Calculated properties

HfMg₃Pd₄ [P4/mmm, tetragonal] was studied in PBEsol (remark: without LO-TO splitting), where its top zone-centre optical mode equals 292 cm^-1.
AlCuIr₂ [Fm3̄m, cubic] was studied in HSE06 (remark: without LO-TO splitting), where its top zone-centre optical mode equals 324 cm^-1.